Formula; Symmetry; Case; observed; Functional; Remark; Vacuum work function [eV]
YAuAgIn; -; (110) film, about 10 Å thick, with Cu for the outermost Ag; -; PBEsol; -; 3.80
Ti2ZnO; No. 63; (001) slab, 8.2 Å film; -; LDA; -; 3.95
RhPt4; -; (110)-oriented film, about 9 Å thick ({210} on the underlying cubic axes), with Ni for the outermost Pt; -; PBEsol+SOC; -; 5.05
Hf3O; P6322; (11-20) surface, 5.5 Å film; -; r²SCAN; -; 3.16
Ti4C2GeSn; No. 187; (11-20) slab, 4.7 Å film; -; HSE06; -; 3.34
palladium (Pd); -; (311) slab, 10.5 Å film; Pd (Fm-3m): work function = 5.12 eV (given as minus the chemical potential of the bulk metal); vdW-DF-C09; -; 4.98
BaCuBiAs; No. 129; (100) slab, 4.4 Å film; -; vdW-DF2; doubtful; 4.31
PdNiIn2; Fm-3m; (110) surface, 9.0 Å film; -; TM; -; 4.52
MnRhSb; F-43m; (110) surface, 8.5 Å film; -; r²SCAN; -; 4.41
Sc2AlN3; -; (100)-oriented film, about 11 Å thick ({211} on the underlying cubic axes); -; PBEsol; -; 3.57
Ti2TaAl3; No. 65; (010) slab, 11.9 Å film; -; MS-B86bl; -; 3.82
Ag2Zn3Ga2; No. 12; (100) slab, 17.3 Å film; -; PBEsol; -; 4.37
Sc5GaTe4; No. 87; (100) slab, 9.1 Å film; -; r2SCAN+SOC; -; 3.29
MgYAuAg; F-43m; (110) surface, 7.3 Å film; -; HSE06; -; 3.38
BaPdCuGa2; No. 129; (110) slab, 10.9 Å film; -; r2SCAN+SOC; -; 3.18
TiNb; No. 129; (001) slab, 12.9 Å film; -; PBEsol; -; 3.43
SrLaCu2Sb2; No. 164; (11-20) slab, 4.4 Å film; -; r²SCAN; -; 3.17
VIr2; No. 141; (001) slab, 17.3 Å film; -; r²SCAN; -; 5.09
hafnium nitride (HfN); No. 194; (11-20) slab, 4.7 Å film; HfN (Fm-3m): work function = 3.7 eV; HSE06; -; 3.48
YIrSi3; No. 107; (100) slab, 6.2 Å film; -; r2SCAN+SOC; -; 4.25
α2-trititanium aluminide; -; (10-11) slab, 10.1 Å film; -; r2SCAN+D3(BJ)-ATM; -; 3.99
LaTi2Ga4; No. 139; (100) slab, 3.4 Å film; -; PBEsol; -; 4.48
MoRh2; No. 62; (001) slab, 16.4 Å film; -; HISS; -; 4.27
AuSnSb; P213; (001) surface, 10.0 Å film; -; TM; -; 4.36
YPd2Au8; -; (100)-oriented film, about 7 Å thick (on the ordered crystal's own axes); -; MVS; -; 4.53
InSn2; No. 139; (001) slab, 22.1 Å film; -; LDA+SOC; -; 4.30
Ti6C5; No. 12; (110) slab, 4.4 Å film; -; r²SCAN; -; 2.69
ZnAl; No. 129; (100) slab, 9.8 Å film; -; HSE06; doubtful; 4.10
Hf5MnRh4; No. 123; (110) slab, 4.5 Å film; -; PBEsol; -; 3.92
Mg4PdAu2; No. 166; (0001) slab, 21.9 Å film; -; LDA; -; 3.63
TiV2Ru; F-43m; (110) surface, 4.2 Å film; -; LDA; -; 4.13
NbW3Mo2; No. 74; (110) slab, 8.1 Å film; -; HISS; -; 4.01